First-principles data

gaseous InMe2Ph (name: dimethyl(phenyl)indium) was studied in binary-encounter-Bethe (BEB) theory on G0W0 levels//ωB97X-D3(BJ) (remark: not checked against measurements), where its total electron-impact ionization cross section at 10 eV equals 0.578 Å², its total electron-impact ionization cross section at 12 eV equals 1.92 Å², its total electron-impact ionization cross section at 15 eV equals 4.84 Å², its total electron-impact ionization cross section at 20 eV equals 10.4 Å², its total electron-impact ionization cross section at 30 eV equals 18.3 Å² and its total electron-impact ionization cross section at 50 eV equals 24.5 Å². Within binary-encounter-Bethe (BEB) theory on G0W0 levels//ωB97X-D3(BJ), gaseous Zn(vinyl)2 (name: divinylzinc) (remark: not checked against measurements) is found to have a total electron-impact ionization cross section at 10 eV of 0.0276 Å², a total electron-impact ionization cross section at 12 eV of 0.880 Å², a total electron-impact ionization cross section at 15 eV of 2.41 Å², a total electron-impact ionization cross section at 20 eV of 5.19 Å², a total electron-impact ionization cross section at 30 eV of 9.24 Å² and a total electron-impact ionization cross section at 50 eV of 12.6 Å². Within binary-encounter-Bethe (BEB) theory on G0W0 levels//ωB97X-D3(BJ), gaseous RuCpCl(CO) (name: carbonylchloro(cyclopentadienyl)ruthenium) (remark: not checked against measurements) is found to have a total electron-impact ionization cross section at 10 eV of 0.628 Å², a total electron-impact ionization cross section at 12 eV of 2.06 Å², a total electron-impact ionization cross section at 15 eV of 4.79 Å², a total electron-impact ionization cross section at 20 eV of 9.85 Å², a total electron-impact ionization cross section at 30 eV of 17.2 Å² and a total electron-impact ionization cross section at 50 eV of 23.1 Å². Within binary-encounter-Bethe (BEB) theory on G0W0 levels//ωB97X-D3(BJ), gaseous ZnMe2(OMe2) (name: (dimethyl ether)dimethylzinc) (remark: not checked against measurements) is found to have a total electron-impact ionization cross section at 10 eV of 0.183 Å², a total electron-impact ionization cross section at 12 eV of 0.748 Å², a total electron-impact ionization cross section at 15 eV of 2.38 Å², a total electron-impact ionization cross section at 20 eV of 6.03 Å², a total electron-impact ionization cross section at 30 eV of 11.6 Å² and a total electron-impact ionization cross section at 50 eV of 16.4 Å². Within binary-encounter-Bethe (BEB) theory on G0W0 levels//ωB97X-D3(BJ), gaseous SiCl(NHMe) (name: chloro(methylamido)silicon) (remark: not checked against measurements) is found to have a total electron-impact ionization cross section at 10 eV of 0.106 Å², a total electron-impact ionization cross section at 12 eV of 0.739 Å², a total electron-impact ionization cross section at 15 eV of 2.34 Å², a total electron-impact ionization cross section at 20 eV of 5.25 Å², a total electron-impact ionization cross section at 30 eV of 9.16 Å² and a total electron-impact ionization cross section at 50 eV of 12.1 Å². Within binary-encounter-Bethe (BEB) theory on G0W0 levels//ωB97X-D3(BJ), gaseous SiMeBr (name: bromo(methyl)silicon) (remark: not checked against measurements) is found to have a total electron-impact ionization cross section at 10 eV of 0.233 Å², a total electron-impact ionization cross section at 12 eV of 0.970 Å², a total electron-impact ionization cross section at 15 eV of 2.69 Å², a total electron-impact ionization cross section at 20 eV of 5.59 Å², a total electron-impact ionization cross section at 30 eV of 9.08 Å² and a total electron-impact ionization cross section at 50 eV of 11.3 Å². gaseous TeH(hmds) (name: (bis(trimethylsilyl)amido)hydridotellurium) was studied in binary-encounter-Bethe (BEB) theory on Hartree-Fock orbitals with an ωB97M-V threshold (remark: not checked against measurements), where its total electron-impact ionization cross section at 10 eV equals 0.689 Å², its total electron-impact ionization cross section at 12 eV equals 1.72 Å², its total electron-impact ionization cross section at 15 eV equals 4.56 Å², its total electron-impact ionization cross section at 20 eV equals 11.8 Å², its total electron-impact ionization cross section at 30 eV equals 21.7 Å² and its total electron-impact ionization cross section at 50 eV equals 29.3 Å². Within binary-encounter-Bethe (BEB) theory on G0W0 levels//ωB97X-D3(BJ), gaseous OsBr2 (name: osmium dibromide) (remark: not checked against measurements) is found to have a total electron-impact ionization cross section at 10 eV of 0.115 Å², a total electron-impact ionization cross section at 12 eV of 0.902 Å², a total electron-impact ionization cross section at 15 eV of 3.42 Å², a total electron-impact ionization cross section at 20 eV of 7.11 Å², a total electron-impact ionization cross section at 30 eV of 11.4 Å² and a total electron-impact ionization cross section at 50 eV of 14.2 Å². gaseous TiCpCl2 (name: dichloro(cyclopentadienyl)titanium) was studied in binary-encounter-Bethe (BEB) theory on Hartree-Fock orbitals with an ωB97M-V threshold (remark: not checked against measurements), where its total electron-impact ionization cross section at 10 eV equals 0.160 Å², its total electron-impact ionization cross section at 12 eV equals 0.787 Å² and its total electron-impact ionization cross section at 15 eV equals 2.94 Å². gaseous VCl3(NHtBu) (name: (tert-butylamido)trichlorovanadium) was studied in binary-encounter-Bethe (BEB) theory on G0W0 levels//ωB97X-D3(BJ) (remark: not checked against measurements), where its total electron-impact ionization cross section at 10 eV equals 0.0289 Å², its total electron-impact ionization cross section at 12 eV equals 0.457 Å², its total electron-impact ionization cross section at 15 eV equals 3.52 Å², its total electron-impact ionization cross section at 20 eV equals 9.87 Å², its total electron-impact ionization cross section at 30 eV equals 18.7 Å² and its total electron-impact ionization cross section at 50 eV equals 25.9 Å². gaseous ZnMe(OEt) (name: ethoxo(methyl)zinc) was studied in binary-encounter-Bethe (BEB) theory on Hartree-Fock orbitals with an ωB97M-V threshold (remark: not checked against measurements), where its total electron-impact ionization cross section at 10 eV equals 0.0815 Å², its total electron-impact ionization cross section at 12 eV equals 0.453 Å², its total electron-impact ionization cross section at 15 eV equals 1.43 Å² and its total electron-impact ionization cross section at 20 eV equals 4.00 Å². Within binary-encounter-Bethe (BEB) theory on G0W0 levels//ωB97X-D3(BJ), gaseous MoCl2(OMe) (name: dichloro(methoxo)molybdenum) (remark: not checked against measurements) is found to have a total electron-impact ionization cross section at 10 eV of 0.187 Å², a total electron-impact ionization cross section at 12 eV of 0.662 Å², a total electron-impact ionization cross section at 15 eV of 2.87 Å², a total electron-impact ionization cross section at 20 eV of 6.72 Å², a total electron-impact ionization cross section at 30 eV of 11.9 Å² and a total electron-impact ionization cross section at 50 eV of 16.0 Å². Within binary-encounter-Bethe (BEB) theory on G0W0 levels//ωB97X-D3(BJ), gaseous SeCl2 (name: selenium dichloride) (remark: not checked against measurements) is found to have a total electron-impact ionization cross section at 10 eV of 0.121 Å², a total electron-impact ionization cross section at 12 eV of 0.515 Å², a total electron-impact ionization cross section at 15 eV of 1.96 Å², a total electron-impact ionization cross section at 20 eV of 4.75 Å², a total electron-impact ionization cross section at 30 eV of 8.25 Å² and a total electron-impact ionization cross section at 50 eV of 10.8 Å². Within binary-encounter-Bethe (BEB) theory on G0W0 levels//ωB97X-D3(BJ), gaseous GaCl2(OH2) (name: aquadichlorogallium) (remark: not checked against measurements) is found to have a total electron-impact ionization cross section at 10 eV of 0.144 Å², a total electron-impact ionization cross section at 12 eV of 0.505 Å², a total electron-impact ionization cross section at 15 eV of 2.28 Å², a total electron-impact ionization cross section at 20 eV of 5.12 Å², a total electron-impact ionization cross section at 30 eV of 8.84 Å² and a total electron-impact ionization cross section at 50 eV of 11.8 Å². Within binary-encounter-Bethe (BEB) theory on G0W0 levels//ωB97X-D3(BJ), gaseous pyrazole (remark: not checked against measurements) is found to have a total electron-impact ionization cross section at 10 eV of 0.0912 Å², a total electron-impact ionization cross section at 12 eV of 0.704 Å², a total electron-impact ionization cross section at 15 eV of 1.72 Å², a total electron-impact ionization cross section at 20 eV of 3.88 Å², a total electron-impact ionization cross section at 30 eV of 7.26 Å² and a total electron-impact ionization cross section at 50 eV of 10.2 Å². gaseous SnH3(SMe) (name: trihydrido(methanethiolato)tin) was studied in binary-encounter-Bethe (BEB) theory on G0W0 levels//ωB97X-D3(BJ) (remark: not checked against measurements), where its total electron-impact ionization cross section at 10 eV equals 0.194 Å², its total electron-impact ionization cross section at 12 eV equals 0.872 Å², its total electron-impact ionization cross section at 15 eV equals 2.79 Å², its total electron-impact ionization cross section at 20 eV equals 6.02 Å², its total electron-impact ionization cross section at 30 eV equals 10.1 Å² and its total electron-impact ionization cross section at 50 eV equals 12.6 Å².